Calculated properties

| Compound | Symmetry | Case | Functional | Remark | Result |
|---|---|---|---|---|---|
| NbReSi | P31m | neutral Re-on-Si antisite (6-fold site), 27-atom cell, from the pure elements | optB88-vdW | doubtful: it includes the strain energy of another functional's geometry | energy of formation 2.22 eV |
| TiHfSe4(010) surface | Pc | 6.5 Å thick film | WC | doubtful: it includes the strain energy of another functional's geometry | surface energy γ 0.41 J/m^2 |